Simulation summary

compound  space group  method  result
GaIr2SiSr2  P4mm, No. 99  DFT-r2SCAN  ρλ product along the least favorable axis 22.3 ×10⁻¹⁶ Ω m²
AlGa4Zn  C2/c, No. 15  DFT-r2SCAN  ρλ product along the least favorable axis 9.17 ×10⁻¹⁶ Ω m²
BaLaPdSr2  P4/mmm, No. 123  DFT-r2SCAN  ρλ product along the least favorable axis 43.7 ×10⁻¹⁶ Ω m²
Au2SrZn3  C2/m, No. 12  DFT-r2SCAN  ρλ product along the least favorable axis 41.3 ×10⁻¹⁶ Ω m²
Zr5Pb3O  P63/mcm  DFT-r2SCAN  ρλ product along the least favorable axis 36.7 ×10⁻¹⁶ Ω m²
Pd6ScV  P4/mmm, No. 123  DFT-r2SCAN  ρλ product along the least favorable axis 45.0 ×10⁻¹⁶ Ω m²
Sr2Pt4As2P  I-4m2  DFT-r2SCAN  ρλ product along the least favorable axis 66.4 ×10⁻¹⁶ Ω m²
Bi2O6Re  Aea2, No. 41  DFT-r2SCAN  ρλ product along the least favorable axis 413 ×10⁻¹⁶ Ω m²; degree of spin polarization of the current -5 %
Pd5SiZr  P4/mmm, No. 123  DFT-r2SCAN  ρλ product along the least favorable axis 37.0 ×10⁻¹⁶ Ω m²
AuHf6Sb2  P-62m, No. 189  DFT-r2SCAN  ρλ product along the least favorable axis 75.7 ×10⁻¹⁶ Ω m²
Ca2FeO4  I4/mmm, No. 139  r2SCAN+U  ρλ product along the least favorable axis 366 ×10⁻¹⁶ Ω m²; degree of spin polarization of the current 100 %
Ga20Mo4Te  I4/m, No. 87  DFT-r2SCAN  ρλ product along the least favorable axis 41.6 ×10⁻¹⁶ Ω m²
In9Sc2Sr3  Immm, No. 71  DFT-r2SCAN  ρλ product along the least favorable axis 32.1 ×10⁻¹⁶ Ω m²
B4FeGd  Pbam, No. 55  DFT-r2SCAN  ρλ product along the least favorable axis 59.8 ×10⁻¹⁶ Ω m²; degree of spin polarization of the current -48 %
Ag4Ca3Y  P4/mmm, No. 123  DFT-r2SCAN  ρλ product along the least favorable axis 12.3 ×10⁻¹⁶ Ω m²
Ge7Sr5  P-62m, No. 189  DFT-r2SCAN  ρλ product along the least favorable axis 134 ×10⁻¹⁶ Ω m²
Cr5Se8Sr  Cm, No. 8  DFT-r2SCAN  ρλ product along the least favorable axis 215 ×10⁻¹⁶ Ω m²; degree of spin polarization of the current 100 %
La3IrAl3Si2  P-62m  DFT-r2SCAN  ρλ product along the least favorable axis 46.4 ×10⁻¹⁶ Ω m²
Ba2AuGeSi2  Fmmm  DFT-r2SCAN  ρλ product along the least favorable axis 164 ×10⁻¹⁶ Ω m²
Ag4Y5Zr  P4/mmm, No. 123  DFT-r2SCAN  ρλ product along the least favorable axis 35.1 ×10⁻¹⁶ Ω m²
H9KReSr  Pnma, No. 62  DFT-r2SCAN  ρλ product along the least favorable axis 224 ×10⁻¹⁶ Ω m²
Sr2Pd2Si  C2/c  DFT-r2SCAN  ρλ product along the least favorable axis 50.0 ×10⁻¹⁶ Ω m²
Ca2Cu4Ga3Ge  P-4m2, No. 115  DFT-r2SCAN  ρλ product along the least favorable axis 46.7 ×10⁻¹⁶ Ω m²
In3IrRh2Y3  P-62m, No. 189  DFT-r2SCAN  ρλ product along the least favorable axis 28.5 ×10⁻¹⁶ Ω m²
Cu3La3Si  C2/m, No. 12  DFT-r2SCAN  ρλ product along the least favorable axis 39.5 ×10⁻¹⁶ Ω m²; degree of spin polarization of the current -7 %
Fe3IrSi4Y4  P-4m2, No. 115  DFT-r2SCAN  ρλ product along the least favorable axis 47.4 ×10⁻¹⁶ Ω m²; degree of spin polarization of the current 29 %
AgAsPd6  C2/m, No. 12  DFT-r2SCAN  ρλ product along the least favorable axis 14.3 ×10⁻¹⁶ Ω m²
FeMnZr6  Amm2, No. 38  DFT-r2SCAN  ρλ product along the least favorable axis 26.7 ×10⁻¹⁶ Ω m²; degree of spin polarization of the current -10 %
CS3Sc8Se4  R-3m, No. 166  DFT-r2SCAN  ρλ product along the least favorable axis 38.4 ×10⁻¹⁶ Ω m²
LaPd3Sb2  C2/m, No. 12  DFT-r2SCAN  ρλ product along the least favorable axis 49.6 ×10⁻¹⁶ Ω m²
AuTeSe  P3m1  r2SCAN+rVV10  ρλ product along the least favorable axis 10.9 ×10⁻¹⁶ Ω m²
LaCuAl11  C2/m  DFT-r2SCAN  ρλ product along the least favorable axis 12.6 ×10⁻¹⁶ Ω m²